Computed values

pristine TiN(100), reaction [C4H9S]* + GaMe3 → Me* + [C4H9S]GaMe2 (GaMe3 = trimethylgallium) at a full inhibitor layer of butanethiol (bound by BuSH → C4H9S* + ½ H2; 5.6 per nm²), 1.78 nm² supercell | optB88-vdW//r2SCAN+rVV10 (remark: not checked against measurements; from a constrained structure, not a true saddle; the products lie above the transition state; the reference layer relaxed to a lower form; the top may be a constrained point on the way into the layer) | apparent barrier (transition state vs. separated reactants): 1.52 eV
bare amorphous HfO2, reaction Ru(EtCp)2 → Ru(EtCp)* + EtCp* (Ru(EtCp)2 = bis(ethylcyclopentadienyl)ruthenium), 1.19 nm² cell | r2SCAN+rVV10 (remark: one patch of a glass that a learned potential made) | Ru–O separation at the saddle point for the bond that forms: 3.02 Å | C–Hf separation at the saddle point for the bond that forms: 2.63 Å | Ru-C interatomic distance at the TS geometry (min. of 5 bonds broken in the reaction): 2.18 Å | longest of the 5 scissile Ru–C bond lengths in the TS geometry: 3.34 Å | lower bound for the imaginary normal-mode frequency of the first-order saddle point: 97 cm⁻¹ | zero-point energy of the transition state less that of the separated reactants: -0.05 eV